{"compound": "initially clean Al(110) with 2.2 Br atoms added per nm²", "system": "recoil ejection of AlBr from the surface, 2.786 eV of recoil energy imparted along the outward normal to the entire AlBr moiety, attached via 7 Al–Al bonds with its Al lying 2.31 Å beneath the topmost atom, 0.90 nm² simulation cell, 0 K, single run", "method": "r2SCAN molecular dynamics", "upward displacement of the AlBr after 23.44 fs [Å]": 0.51, "upward displacement of the AlBr after 50.71 fs [Å]": 1.04, "upward displacement of the AlBr after 81.88 fs [Å]": 1.54, "upward displacement of the AlBr after 120.84 fs [Å]": 2.04, "upward displacement of the AlBr after 167.59 fs [Å]": 2.51, "upward displacement of the AlBr after 233.82 fs [Å]": 3.02}